Task: estimate the ωB97M-V/C-PCM//B3LYP-D4 result for the aqueous cleavage of the Al-N bond of [Al(OH)3-NH2]⁻ (a cluster model of AlN in an alkali) by HCl (3 further explicit waters, etchant at 1 mol/L, its parts already together, a path on which the metal first binds the new group) (remark: this method missed its lab check; includes the metal's uptake of water; the metal may hold too few waters).
Answer: Gibbs energy change ΔG for forming the prereaction complex from the separated reactants at 25 °C -120.3 kJ mol⁻¹, ΔG of TS1 for Al-Cl bond formation at 25 °C with respect to the separate reactants -112.5 kJ mol⁻¹, ΔG(INT) relative to isolated reactants (bond unbroken, new metal-bound group other than H₂O, T = 25 °C) -122.3 kJ mol⁻¹, ΔG of TS2 vs. separated reactants (Al–N cleavage, 25 °C) -86.7 kJ mol⁻¹ and ΔGPC relative to isolated reactants (T = 25 °C) -104.3 kJ mol⁻¹

Task: estimate the PBE0-D3(BJ)/SMD//B3LYP-D4 result for the aqueous reaction of [In(OH)3-NH2]⁻, a cluster representing InN in basic solution, with HF2⁻ to cleave the In-N bond (3 extra explicit H2O, [etchant] = 1 M, incoming ligand coordinates to the metal first) (remark: this method missed its lab check; continuum solvation is poor at so high a charge; includes the metal's uptake of water; the metal may hold too few waters).
Answer: Gibbs energy change ΔG for forming the prereaction complex from the separated reactants at 25 °C -40.9 kJ mol⁻¹, ΔG of TS1 for In-F bond formation at 25 °C with respect to the separate reactants -29.8 kJ mol⁻¹, Gibbs free energy of the first intermediate (bond intact, new non-water ligand on the metal) relative to the separated reactants at 25 °C -58.0 kJ mol⁻¹, ΔG‡(TS2) with respect to the separated reactants for In–F bond formation at 25 °C -44.7 kJ mol⁻¹, ΔG of the second intermediate vs. separated reactants (bond intact, new ligand other than H2O on the metal, 25 °C) -58.0 kJ mol⁻¹ and ΔG(TS3, In–N cleavage) vs. separated reactants at 25 °C -29.5 kJ mol⁻¹

Q: What does r²SCAN-D4/SMD//B3LYP-D4 give for the aqueous cleavage of the Si-Si bond of Si(SiH3)(SnH3)(OH)-SiH3 (a cluster model of SiGeSn) by HF (3 further explicit waters, etchant at 1 mol/L, associative path) (remark: this method missed its lab check)?
A: The Gibbs energy change ΔG for forming the prereaction complex from the separated reactants at 25 °C is 19.3 kJ mol⁻¹, the relative Gibbs free energy of TS1 (Si-F bond forming and 2 H transfers, 25 °C, separated reactants set to zero) is 53.4 kJ mol⁻¹, the Gibbs free energy change for forming the intermediate adduct from the separated reactants at 25 °C is 37.6 kJ mol⁻¹ and the ΔGPC relative to isolated reactants (T = 25 °C) is -70.9 kJ mol⁻¹.

Q: What does r²SCAN-D4/SMD//B3LYP-D4 give for the aqueous cleavage of the Si-O bond of SiF2-O in the ring SiF2O(SiH2O)4 (a cluster model of SiO2) by OH⁻ (3 additional explicit H₂O, etchant at 1 mol L⁻¹, associative reaction path) (remark: this method missed its lab check)?
A: The Gibbs energy change ΔG for forming the prereaction complex from the separated reactants at 25 °C is 31.5 kJ mol⁻¹, the Gibbs free energy change for forming the intermediate adduct from the separated reactants at 25 °C is -60.8 kJ mol⁻¹, the ΔG of TS2 vs. separated reactants (Si–O cleavage, 25 °C) is -5.7 kJ mol⁻¹ and the ΔGPC relative to isolated reactants (T = 25 °C) is -49.5 kJ mol⁻¹.

Task: estimate the ωB97M-V/SMD//B3LYP-D4 result for the aqueous oxidation of the Si-Si bond of SiF3-SiH3 (a cluster model of silicon) by H2O2 (3 further explicit waters, etchant at 1 mol/L, multistep oxidation) (remark: this method missed its lab check).
Answer: Gibbs energy change ΔG for forming the prereaction complex from the separated reactants at 25 °C 25.8 kJ mol⁻¹, ΔG of TS1 for Si-O bond formation at 25 °C with respect to the separate reactants 32.8 kJ mol⁻¹, free-energy difference at 25 °C (first intermediate, an adduct, minus separated reactants) 32.0 kJ mol⁻¹, Gibbs free energy of the second intermediate (adduct) relative to the separated reactants at 25 °C 28.9 kJ mol⁻¹, Gibbs energy of the third transition state relative to the separated reactants (Si-O forms, Si-Si breaks, O-O breaks and H transfer, 25 °C) 63.0 kJ/mol and ΔGPC relative to isolated reactants (T = 25 °C) -521.9 kJ mol⁻¹

Task: estimate the ωB97M-V/C-PCM//B3LYP-D4 result for Si(CH3)2(OH)–CH3 + H3O⁺(aq) (Si–C acid hydrolysis, low-k OSG cluster model) (3 additional explicit water molecules, 1 M etchant, dissociative pathway) (remark: this method missed its lab check; probably too high, as the hydronium must stay beside the bond).
Answer: Gibbs energy change ΔG for forming the prereaction complex from the separated reactants at 25 °C 29.4 kJ mol⁻¹, Gibbs energy of the first transition state relative to the separated reactants (Si-C breaks and 2 H transfers, 25 °C) 159.0 kJ/mol, Gibbs energy of the first intermediate relative to the separated reactants (with the bond broken and nothing in its place, 25 °C) 109.7 kJ/mol, Gibbs free energy of the second intermediate (bond cleaved, nothing in its place) relative to the separated reactants at 25 °C 117.1 kJ mol⁻¹ and ΔGPC relative to isolated reactants (T = 25 °C) -66.5 kJ mol⁻¹

Task: estimate the PBE0-D3(BJ)/SMD//B3LYP-D4 result for the aqueous Si(OH)3-OSi(OH)3 + H3PO4 reaction (Si–O cleavage, SiO2 cluster model) (3 additional explicit H₂O, etchant at 1 mol L⁻¹, associative reaction path) (remark: this method missed its lab check).
Answer: Gibbs energy change ΔG for forming the prereaction complex from the separated reactants at 25 °C 1.3 kJ mol⁻¹, free-energy difference at 25 °C (first intermediate, an adduct, minus separated reactants) 53.4 kJ mol⁻¹, Gibbs free energy of the second intermediate (adduct) relative to the separated reactants at 25 °C 72.1 kJ mol⁻¹ and ΔGPC relative to isolated reactants (T = 25 °C) 11.5 kJ mol⁻¹

Q: What does ωB97M-V/C-PCM//B3LYP-D4 give for neutral aqueous hydrolysis of Hf(OH)2F–OHf(OH)3 (a cluster mimicking HfO2) at the Hf–O bond (hydrolysis in pure water, 3 additional explicit water molecules) (remark: this method missed its lab check; includes the metal's uptake of water; the metal may hold too few waters; forms with a further bridge, which can be much lower, were left out)?
A: The Gibbs energy change ΔG for forming the prereaction complex from the separated reactants at 25 °C is -178.2 kJ mol⁻¹, the Gibbs energy of activation Δ‡G from separated reactants (hafnium–oxygen bond cleavage, T = 25 °C) is -109.0 kJ mol⁻¹ and the ΔGPC relative to isolated reactants (T = 25 °C) is -125.5 kJ mol⁻¹.

Q: What does r²SCAN-D4/SMD//B3LYP-D4 give for the aqueous cleavage of the Si-O bond of Si(CH=CH2)(OH)2-OSiH3 (a cluster model of a low-k film or a silane's monolayer) by acid hydrolysis with H3O⁺ (3 additional explicit H₂O, etchant at 1 mol L⁻¹, associative reaction path) (remark: this method missed its lab check; probably too high, as the hydronium must stay beside the bond)?
A: The Gibbs energy change ΔG for forming the prereaction complex from the separated reactants at 25 °C is 27.5 kJ mol⁻¹, the relative Gibbs free energy of TS1 (Si-O bond forming and 2 H transfers, 25 °C, separated reactants set to zero) is 81.9 kJ mol⁻¹, the Gibbs free energy change for forming the intermediate adduct from the separated reactants at 25 °C is 81.5 kJ mol⁻¹ and the ΔGPC relative to isolated reactants (T = 25 °C) is 40.9 kJ mol⁻¹.

Task: estimate the LC-ωPBE-D3(BJ)/SMD//B3LYP-D4 result for aqueous-phase Si–O bond scission in the SiO2 model cluster Si(OH)F2-OSiH3 by H2O with the assistance of F⁻ (3 additional explicit H₂O, etchant at 1 mol L⁻¹, associative reaction path) (remark: this method missed its lab check).
Answer: Gibbs energy change ΔG for forming the prereaction complex from the separated reactants at 25 °C 12.7 kJ mol⁻¹, free energy of TS1 (Si–O formation with H transfer) relative to the isolated reactants at 25 °C 44.3 kJ mol⁻¹, Gibbs free energy change for forming the intermediate adduct from the separated reactants at 25 °C 7.4 kJ mol⁻¹, ΔG‡ of the second TS (Si–O scission with H transfer, 25 °C) measured from the separated reactants 36.0 kJ mol⁻¹ and ΔGPC relative to isolated reactants (T = 25 °C) 8.4 kJ mol⁻¹

Task: estimate the PBE0-D3(BJ)/SMD//B3LYP-D4 result for the aqueous cleavage of the Si-H bond of Si(NH2)3-H (a cluster model of hydrogen-rich nitride or polysilazane) by water (3 further explicit waters, in pure water, associative path) (remark: this method missed its lab check).
Answer: Gibbs energy change ΔG for forming the prereaction complex from the separated reactants at 25 °C 5.5 kJ mol⁻¹, free energy of TS1 (Si–O formation with H transfer) relative to the isolated reactants at 25 °C 66.6 kJ mol⁻¹, free-energy difference at 25 °C (first intermediate, an adduct, minus separated reactants) -16.3 kJ mol⁻¹, ΔG‡ of TS2 measured from the separated reactants at 25 °C (Si–O formation with 2 H transfers) 57.4 kJ mol⁻¹, Gibbs free energy of the second intermediate (adduct) relative to the separated reactants at 25 °C -19.3 kJ mol⁻¹ and ΔG(TS3, Si–H cleavage) vs. separated reactants at 25 °C 46.9 kJ mol⁻¹

Q: What does ωB97M-V/C-PCM//B3LYP-D4 give for the aqueous Si(OSiH3)3-OH + F⁻ reaction (Si–O cleavage, SiO2 cluster model) (3 additional explicit H₂O, etchant at 1 mol L⁻¹, associative reaction path) (remark: this method missed its lab check)?
A: The Gibbs energy change ΔG for forming the prereaction complex from the separated reactants at 25 °C is 20.9 kJ mol⁻¹, the ΔG of TS1 for Si-F bond formation at 25 °C with respect to the separate reactants is 40.2 kJ mol⁻¹, the Gibbs free energy change for forming the intermediate adduct from the separated reactants at 25 °C is 22.6 kJ mol⁻¹, the ΔG‡ of the second TS (Si–O scission with H transfer, 25 °C) measured from the separated reactants is 93.7 kJ mol⁻¹ and the ΔGPC relative to isolated reactants (T = 25 °C) is 20.2 kJ mol⁻¹.

Task: estimate the ωB97M-V/SMD//B3LYP-D4 result for the reaction of the silicon oxynitride model cluster Si(NHSiH3)(OSiH3)(OH)-OSiH3 with aqueous HF2⁻ to break the Si–O bond (3 additional explicit H₂O, etchant at 1 mol L⁻¹, associative reaction path) (remark: this method missed its lab check).
Answer: Gibbs energy change ΔG for forming the prereaction complex from the separated reactants at 25 °C 17.2 kJ mol⁻¹, ΔG of TS1 for Si-F bond formation at 25 °C with respect to the separate reactants 41.5 kJ mol⁻¹, free-energy difference at 25 °C (first intermediate, an adduct, minus separated reactants) 31.1 kJ mol⁻¹, Gibbs free energy of the second intermediate (adduct) relative to the separated reactants at 25 °C 28.8 kJ mol⁻¹, ΔG(TS3, Si–O cleavage) vs. separated reactants at 25 °C 40.9 kJ mol⁻¹ and ΔGPC relative to isolated reactants (T = 25 °C) 15.3 kJ mol⁻¹

Q: What does ωB97M-V/SMD//B3LYP-D4 give for HF2⁻-induced splitting of Ti(OH)3-OTi(OH)3 (TiO2 model cluster) at its Ti–O bond under aqueous conditions (3 extra explicit H2O, [etchant] = 1 M, incoming ligand coordinates to the metal first) (remark: this method missed its lab check; includes the metal's uptake of water; the metal may hold too few waters; forms with a further bridge, which can be much lower, were left out)?
A: The Gibbs energy change ΔG for forming the prereaction complex from the separated reactants at 25 °C is 0.3 kJ mol⁻¹, the free energy of TS1 (Ti–F formation with H transfer) relative to the isolated reactants at 25 °C is 14.5 kJ mol⁻¹, the Gibbs free energy of the first intermediate (bond intact, new non-water ligand on the metal) relative to the separated reactants at 25 °C is -32.7 kJ mol⁻¹, the ΔG‡(TS2) with respect to the separated reactants for Ti–F bond formation at 25 °C is -3.1 kJ mol⁻¹, the ΔG of the second intermediate vs. separated reactants (bond intact, new ligand other than H2O on the metal, 25 °C) is -52.4 kJ mol⁻¹ and the Gibbs free energy change at 25 °C from the isolated reactants to the third transition state (transfer of hydrogen) is -2.3 kJ mol⁻¹.

Task: estimate the ωB97M-V/SMD//B3LYP-D4 result for the aqueous cleavage of the Hf-N bond of Hf(OH)3-NHHf(OH)3 (a cluster model of the oxidised surface of a nitride of Hf) by acid hydrolysis with H3O⁺ (3 further explicit waters, etchant at 1 mol/L, hydrolysis) (remark: this method missed its lab check; includes the metal's uptake of water; the metal may hold too few waters; forms with a further bridge, which can be much lower, were left out).
Answer: Gibbs energy change ΔG for forming the prereaction complex from the separated reactants at 25 °C -178.2 kJ mol⁻¹ and ΔGPC relative to isolated reactants (T = 25 °C) -241.9 kJ mol⁻¹

Task: estimate the ωB97M-V/C-PCM//B3LYP-D4 result for the aqueous cleavage of the Si-H bond of SiH(SiH3)2-H (a cluster model of silicon) by HF2⁻ with NH4⁺ (3 further explicit waters, etchant at 1 mol/L, its parts already together, associative path) (remark: this method missed its lab check).
Answer: Gibbs energy change ΔG for forming the prereaction complex from the separated reactants at 25 °C 36.2 kJ mol⁻¹, relative Gibbs free energy of TS1 (Si-F bond forming and 2 H transfers, 25 °C, separated reactants set to zero) 81.7 kJ mol⁻¹, Gibbs free energy change for forming the intermediate adduct from the separated reactants at 25 °C 75.0 kJ mol⁻¹, Gibbs free energy of TS2 (Si–H bond cleavage with H transfer) relative to the separated reactants at 25 °C 88.9 kJ mol⁻¹ and ΔGPC relative to isolated reactants (T = 25 °C) -38.7 kJ mol⁻¹

Q: What does DLPNO-CCSD(T)/CBS//B3LYP-D4 plus ωB97M-V/SMD solvation give for silicon oxidation by aqueous Cl2 in the cluster approximation (Si-Si bond of SiH2(SiH3)-SiH3) (3 extra explicit waters, c(etchant) = 1 mol/L, oxidation in one step) (remark: this method missed its lab check)?
A: The Gibbs energy change ΔG for forming the prereaction complex from the separated reactants at 25 °C is 28.2 kJ mol⁻¹, the Gibbs energy of the transition state relative to the separated reactants (Si-O forms, Si-Cl forms, Si-Si breaks, Cl-Cl breaks and 2 H transfers, 25 °C) is 103.2 kJ/mol and the ΔGPC relative to isolated reactants (T = 25 °C) is -340.0 kJ mol⁻¹.

Task: estimate the PBE0-D3(BJ)/SMD//B3LYP-D4 result for the aqueous cleavage of the Si-N bond of Si(NH2)2F-NHSiH3 (a cluster model of silicon nitride) by water (helped by HF) (3 further explicit waters, etchant at 1 mol/L, associative path) (remark: this method missed its lab check).
Answer: Gibbs energy change ΔG for forming the prereaction complex from the separated reactants at 25 °C 11.2 kJ mol⁻¹, ΔG of TS1 for Si-O bond formation at 25 °C with respect to the separate reactants 32.4 kJ mol⁻¹, free-energy difference at 25 °C (first intermediate, an adduct, minus separated reactants) -1.4 kJ mol⁻¹, G(TS2, 3 H transfers) − G(separated reactants) at 25 °C 20.1 kJ mol⁻¹, Gibbs free energy of the second intermediate (adduct) relative to the separated reactants at 25 °C -20.5 kJ mol⁻¹ and free energy of the third transition state (2 hydrogen transfers) relative to the isolated reactants at 25 °C -14.2 kJ mol⁻¹

Task: estimate the r²SCAN-D4/SMD//B3LYP-D4 result for Ge–H oxidation in Ge(GeH3)2(SiH3)–H (SiGe cluster model) by H2O2(aq) (3 extra explicit waters, c(etchant) = 1 mol/L, oxidation in one step) (remark: this method missed its lab check).
Answer: Gibbs energy change ΔG for forming the prereaction complex from the separated reactants at 25 °C 26.6 kJ mol⁻¹, G(TS) − G(separated reactants) at 25 °C for the step that forms Ge–O and H–O, breaks Ge–H and O–O and transfers 4 H 82.9 kJ mol⁻¹ and ΔGPC relative to isolated reactants (T = 25 °C) -329.9 kJ mol⁻¹

Q: What does LC-ωPBE-D3(BJ)/SMD//B3LYP-D4 give for the aqueous cleavage of the Si-N bond of Si(OPO(OH)2)(OH)2-NHSiH3 (a cluster model of nitride in phosphoric acid) by acid hydrolysis with H3O⁺ (3 additional explicit H₂O, etchant at 1 mol L⁻¹, associative reaction path) (remark: this method missed its lab check)?
A: The Gibbs energy change ΔG for forming the prereaction complex from the separated reactants at 25 °C is 13.4 kJ mol⁻¹, the ΔG of TS1 for Si-O bond formation at 25 °C with respect to the separate reactants is 23.6 kJ mol⁻¹, the free-energy difference at 25 °C (first intermediate, an adduct, minus separated reactants) is 0.4 kJ mol⁻¹, the ΔG of TS2 vs. separated reactants (H transfer, 25 °C) is 6.6 kJ mol⁻¹, the Gibbs free energy of the second intermediate (adduct) relative to the separated reactants at 25 °C is 2.1 kJ mol⁻¹ and the ΔG(TS3, Si–N cleavage) vs. separated reactants at 25 °C is 23.3 kJ mol⁻¹.

Q: What does PBE0-D3(BJ)/SMD//B3LYP-D4 give for the attack of aqueous HF on SiH(GeH3)2–H (molecular model of SiGe) with Si–H bond rupture (3 additional explicit H₂O, etchant at 1 mol L⁻¹, associative reaction path) (remark: this method missed its lab check)?
A: The Gibbs energy change ΔG for forming the prereaction complex from the separated reactants at 25 °C is 27.2 kJ mol⁻¹, the Gibbs free energy change for forming the intermediate adduct from the separated reactants at 25 °C is 75.7 kJ mol⁻¹, the Gibbs free energy of TS2 (Si–H bond cleavage with H transfer) relative to the separated reactants at 25 °C is 79.8 kJ mol⁻¹ and the ΔGPC relative to isolated reactants (T = 25 °C) is -18.0 kJ mol⁻¹.

Task: estimate the r²SCAN-D4/SMD//B3LYP-D4 result for OH⁻-induced splitting of ZrF3-OZr(OH)3 (ZrO2 model cluster) at its Zr–O bond under aqueous conditions (3 additional explicit water molecules, 1 M etchant, hydrolysis) (remark: this method missed its lab check; includes the metal's uptake of water; the metal may hold too few waters; forms with a further bridge, which can be much lower, were left out).
Answer: Gibbs energy change ΔG for forming the prereaction complex from the separated reactants at 25 °C -133.8 kJ mol⁻¹, Gibbs energy of activation Δ‡G from separated reactants (zirconium–oxygen bond cleavage, T = 25 °C) -75.5 kJ mol⁻¹ and ΔGPC relative to isolated reactants (T = 25 °C) -117.2 kJ mol⁻¹

Q: What does PBE0-D3(BJ)/SMD//B3LYP-D4 give for the reaction of the SiO2 model cluster Si(OH)2F-OSi(OH)3 with two molecules of HF in water that breaks the Si–O bond (3 more waters included explicitly, 1 mol dm⁻³ etchant with its components already associated, proceeds associatively) (remark: this method missed its lab check)?
A: The Gibbs energy change ΔG for forming the prereaction complex from the separated reactants at 25 °C is 12.8 kJ mol⁻¹, the free energy of TS1 (Si–F formation with H transfer) relative to the isolated reactants at 25 °C is 39.9 kJ mol⁻¹, the free-energy difference at 25 °C (first intermediate, an adduct, minus separated reactants) is 21.3 kJ mol⁻¹, the ΔG of TS2 vs. separated reactants (H transfer, 25 °C) is 38.7 kJ mol⁻¹, the Gibbs free energy of the second intermediate (adduct) relative to the separated reactants at 25 °C is 39.0 kJ mol⁻¹ and the ΔGPC relative to isolated reactants (T = 25 °C) is 5.7 kJ mol⁻¹.

Task: estimate the DLPNO-CCSD(T)/CBS//B3LYP-D4 plus ωB97M-V/SMD solvation result for the aqueous cleavage of the Si-O bond of Si(CH2Cl)(OH)2-OSiH3 (a cluster model of a low-k film or a silane's monolayer) by OH⁻ (3 additional explicit H₂O, etchant at 1 mol L⁻¹, associative reaction path) (remark: this method missed its lab check).
Answer: Gibbs energy change ΔG for forming the prereaction complex from the separated reactants at 25 °C -11.6 kJ mol⁻¹, free energy of TS1 (Si–O formation with H transfer) relative to the isolated reactants at 25 °C 44.5 kJ mol⁻¹, Gibbs free energy change for forming the intermediate adduct from the separated reactants at 25 °C 5.5 kJ mol⁻¹, ΔG of TS2 vs. separated reactants (Si–O cleavage, 25 °C) 31.0 kJ mol⁻¹ and ΔGPC relative to isolated reactants (T = 25 °C) -12.6 kJ mol⁻¹

Q: What does PBE0-D3(BJ)/SMD//B3LYP-D4 give for the aqueous cleavage of the Ge-Si bond of GeH(GeH3)(SiH3)-SiH3 (a cluster model of SiGe) by OH⁻ (3 further explicit waters, etchant at 1 mol/L, direct path with no adduct) (remark: this method missed its lab check)?
A: The Gibbs energy change ΔG for forming the prereaction complex from the separated reactants at 25 °C is 30.9 kJ mol⁻¹, the free energy at 25 °C of the bond-cleaved intermediate with a new group on the centre, relative to the isolated reactants is 118.6 kJ mol⁻¹, the ΔG of TS2 vs. separated reactants (H transfer, 25 °C) is 124.2 kJ mol⁻¹ and the ΔGPC relative to isolated reactants (T = 25 °C) is 47.5 kJ mol⁻¹.

Task: estimate the LC-ωPBE-D3(BJ)/SMD//B3LYP-D4 result for the aqueous cleavage of the Si-O bond of Si(OSi(OH)3)2F-OSi(OH)3 (a cluster model of SiO2) by acid hydrolysis with H3O⁺ (3 further explicit waters, etchant at 1 mol/L, associative path) (remark: this method missed its lab check; probably too high, as the hydronium must stay beside the bond).
Answer: Gibbs energy change ΔG for forming the prereaction complex from the separated reactants at 25 °C 26.2 kJ mol⁻¹, ΔG of TS1 for Si-O bond formation at 25 °C with respect to the separate reactants 83.7 kJ mol⁻¹, free-energy difference at 25 °C (first intermediate, an adduct, minus separated reactants) 77.6 kJ mol⁻¹, Gibbs free energy of the second intermediate (adduct) relative to the separated reactants at 25 °C 92.1 kJ mol⁻¹ and ΔGPC relative to isolated reactants (T = 25 °C) 53.8 kJ mol⁻¹

Q: What does r²SCAN-D4/SMD//B3LYP-D4 give for the aqueous In(OH)2(H2O)-NHIn(OH)2(H2O) + HCl reaction (In–N cleavage, InN cluster model) (via initial addition of the incoming ligand to the metal, 1 M etchant as a preformed complex, 3 added explicit waters) (remark: this method missed its lab check; includes the metal's uptake of water; the metal may hold too few waters; forms with a further bridge, which can be much lower, were left out)?
A: The Gibbs energy change ΔG for forming the prereaction complex from the separated reactants at 25 °C is -85.4 kJ mol⁻¹, the ΔG(INT) relative to isolated reactants (bond unbroken, new metal-bound group other than H₂O, T = 25 °C) is -100.7 kJ mol⁻¹, the ΔG of TS2 vs. separated reactants (In–N cleavage, 25 °C) is -44.2 kJ mol⁻¹ and the ΔGPC relative to isolated reactants (T = 25 °C) is -97.6 kJ mol⁻¹.

Task: estimate the LC-ωPBE-D3(BJ)/SMD//B3LYP-D4 result for the aqueous cleavage of the Si-Ge bond of SiH2F-GeH3 (a cluster model of SiGe) by OH⁻ (3 further explicit waters, etchant at 1 mol/L, associative path) (remark: this method missed its lab check).
Answer: Gibbs energy change ΔG for forming the prereaction complex from the separated reactants at 25 °C 36.4 kJ mol⁻¹, free-energy difference at 25 °C (first intermediate, an adduct, minus separated reactants) -18.1 kJ mol⁻¹, ΔG of TS2 vs. separated reactants (Si–Ge cleavage, 25 °C) 4.4 kJ mol⁻¹, G(INT2) − G(separated reactants) at 25 °C (bond broken, new group on the center) -6.6 kJ mol⁻¹, Gibbs free energy change at 25 °C from the isolated reactants to the third transition state (transfer of hydrogen) -8.6 kJ mol⁻¹ and ΔGPC relative to isolated reactants (T = 25 °C) -95.0 kJ mol⁻¹

Q: What does ωB97M-V/C-PCM//B3LYP-D4 give for the aqueous cleavage of the Si-O bond of Si(OH)3-OAl(OH)3⁻ (a cluster model of a silicate of Al) by acid hydrolysis with H3O⁺ (3 additional explicit H₂O, etchant at 1 mol L⁻¹, associative reaction path) (remark: this method missed its lab check; includes the metal's uptake of water; the metal may hold too few waters; forms with a further bridge, which can be much lower, were left out)?
A: The Gibbs energy change ΔG for forming the prereaction complex from the separated reactants at 25 °C is -38.4 kJ mol⁻¹, the free-energy difference at 25 °C (first intermediate, an adduct, minus separated reactants) is 27.7 kJ mol⁻¹, the G(TS2, 2 H transfers) − G(separated reactants) at 25 °C is 50.2 kJ mol⁻¹, the Gibbs free energy of the second intermediate (adduct) relative to the separated reactants at 25 °C is 39.6 kJ mol⁻¹ and the ΔGPC relative to isolated reactants (T = 25 °C) is -8.1 kJ mol⁻¹.

Task: estimate the r²SCAN-D4/SMD//B3LYP-D4 result for the aqueous cleavage of the Si-Ge bond of Si(OSiH3)2(GeH3)-GeH3 (a cluster model of SiGe under its native oxide) by water (+3 explicit H2O, pure H2O, direct, no adduct) (remark: this method missed its lab check).
Answer: Gibbs energy change ΔG for forming the prereaction complex from the separated reactants at 25 °C 22.9 kJ mol⁻¹, Gibbs free energy ΔG of transition state 1 (where Si–O forms, Si–Ge breaks and H is transferred) relative to the reactants at infinite separation at 25 °C 69.6 kJ mol⁻¹, free energy at 25 °C of the bond-cleaved intermediate with a new group on the centre, relative to the isolated reactants 37.1 kJ mol⁻¹ and ΔGPC relative to isolated reactants (T = 25 °C) -83.2 kJ mol⁻¹

Q: What does r²SCAN-D4/SMD//B3LYP-D4 give for Si–O bond scission by the F⁻ ion in water for the SiH3–OSiH3 cluster model of hydrogen silsesquioxane (HSQ) (3 additional explicit H₂O, etchant at 1 mol L⁻¹, associative reaction path) (remark: this method missed its lab check)?
A: The Gibbs energy change ΔG for forming the prereaction complex from the separated reactants at 25 °C is 37.1 kJ mol⁻¹, the Gibbs free energy change for forming the intermediate adduct from the separated reactants at 25 °C is 21.7 kJ mol⁻¹ and the ΔGPC relative to isolated reactants (T = 25 °C) is 37.7 kJ mol⁻¹.

Task: estimate the ωB97M-V/SMD//B3LYP-D4 result for the aqueous Si(GeH3)F2-GeH3 + HF reaction (Si–Ge cleavage, SiGe cluster model) (3 additional explicit H₂O, etchant at 1 mol L⁻¹, associative reaction path) (remark: this method missed its lab check).
Answer: Gibbs energy change ΔG for forming the prereaction complex from the separated reactants at 25 °C 25.9 kJ mol⁻¹, free energy of TS1 (Si–F formation with H transfer) relative to the isolated reactants at 25 °C 29.6 kJ mol⁻¹, free-energy difference at 25 °C (first intermediate, an adduct, minus separated reactants) 17.4 kJ mol⁻¹, ΔG of TS2 vs. separated reactants (Si–Ge cleavage, 25 °C) 62.0 kJ mol⁻¹, G(INT2) − G(separated reactants) at 25 °C (bond broken, new group on the center) 55.7 kJ mol⁻¹ and ΔGPC relative to isolated reactants (T = 25 °C) -78.0 kJ mol⁻¹